First-principles data

Calculations on Cl3Sb in P-31m with LDA yield a bulk modulus of 14 GPa. With MACE-MPA-0+D3(BJ) (machine-learned potential), we obtain for Mg3Nb2O8 (magnesium niobium oxide) in C2/m a bulk modulus of 109 GPa. Calculations on Ta5In2C3 (tantalum indium carbide) in R-3m with PET-OMAD-S (machine-learned potential) yield a bulk modulus of 185 GPa. Calculations on Ag2ReF6 (silver rhenium fluoride) in P-3m1 with SevenNet-0+D3(BJ) (machine-learned potential) (remark: doubtful: it relaxed to a cell whose proportions differ from the given one's by over 8%) yield a bulk modulus of 55 GPa.